Simulation summary

[rev-vdW-DF2] rhombohedral GaBr3Cl6 in R-3: net magnetization = 0.00 Bohr magnetons per atom